DFT results

r2SCAN+D3(BJ) predicts that Ag2InBS4 [I-4] (ε_biax = +3% in the (001) plane) has a cell volume per atom of 20.2 Å3/atom.
r2SCAN+D4 predicts that LiTlS [P3m1] (remark: without LO-TO splitting) has a highest-frequency Γ mode without LO–TO splitting of 381 cm-1.
MACE-MPA-0 (machine-learned potential) gives SrIrRhS6 [P312] a lowest optical-branch frequency at the BZ center (negative for an imaginary mode) of -42.56 cm-1.
HSE gives SnGe5Se5Te [P3m1] a lattice parameter along the a axis of 4.014 Å, a c of 21.26 Å, a density ρ of 5.623 g cm⁻³, an avg. NN distance rNN of 2.702 Å, a distance from selenium to the closest atom in its first coordination shell of 2.656 Å and a longest center-to-vertex distance in the Se coordination polyhedron of 3.121 Å.
DFT-LDA predicts that AlBN2 [P-4m2] (at 10 GPa) has a cell volume per atom of 7.6 Å3/atom.
r²SCAN gives Mg2ScTaO6 [R3] (ε_biax = +1.5% in the (0001) plane) a strain perpendicular to the (0001) plane of -1.050 %.
r²SCAN gives Ca2Tl3Al [Cm] an E_form of -0.32 eV per atom.
GGA-PBEsol predicts that CdIn4P4Se [R3m] (+2.4% [1-100]/[11-20] shear strain) (remark: without LO-TO splitting) has a highest-frequency Γ mode without LO–TO splitting of 323 cm-1.
r²SCAN predicts that Ta2HfSi6 [C222] has a density ρ of 8.796 g cm⁻³, an avg. NN distance rNN of 2.587 Å, a lattice parameter along the a axis of 4.840 Å, a lattice constant b of 8.329 Å, a c of 6.640 Å and an average nearest-neighbor distance at the 10-coordinate Hf site of 2.733 Å.
MACE-MPA-0 (machine-learned potential) gives Zr6In3C2As [Cm] a B0 of 107 GPa.
HSE gives Mo3Rh2Ni [P-6m2] a cell volume per atom of 13.9 Å3/atom.
r²SCAN gives ordered ZnS0.6Te0.4 [Imm2] (remark: without LO-TO splitting) a highest-frequency Γ mode without LO–TO splitting of 331 cm-1.
MGGAC gives Cs2AgPBr6 [Fm-3m] a hole effective mass (harmonic mean over directions) of 0.392 mₑ.
GW (G0W0 from r2SCAN) gives NaLiAu2F8 [C2/m] (ε_biax = +3.6% in the (001) plane) a calculated Eg^dir of 6.789 eV.
GGA-PBEsol gives CsCdSb [P4/nmm] a lowest optical-branch frequency at the BZ center (negative for an imaginary mode) of 26.78 cm-1.
GGA-PBEsol gives Cu2SiSe3 [Cmc21] a cell volume per atom of 20.3 Å3/atom.